First-principles data

| compound | system | method | remark | result |
|---|---|---|---|---|
| oxygen-vacancy–sulfur complex near the interface of an amorphous Al2O3 film on amorphous In3GaZn2O8 | distance from interface 1 into the amorphous Al2O3: 0.4 Å | DFT (r2SCAN) | one site in one model; the glass itself may hold the carrier; the passivant doesn't stay bonded at the defect; its depth differs with its charge; the same calculation in HSE06 missed its lab check | thermodynamic transition level ε(+6/+4) relative to the valence band maximum of amorphous In3GaZn2O8 0.19 eV; thermodynamic transition level ε(+4/+2) relative to the valence band maximum of amorphous In3GaZn2O8 0.73 eV; thermodynamic transition level ε(+4/0) relative to the valence band maximum of amorphous In3GaZn2O8 0.80 eV |
| an O vacancy with added N near the interface of amorphous HfO2 on amorphous In3GaZn2O8 | 2.9 Å into the amorphous In3GaZn2O8 from interface 1 | DFT (r2SCAN) | one site in one model; the glass itself may hold the carrier; includes a wider rearrangement of the stack; its depth differs with its charge; the same calculation in HSE06 missed its lab check | thermodynamic transition level ε(+4/+3) relative to the valence band maximum of amorphous In3GaZn2O8 0.21 eV |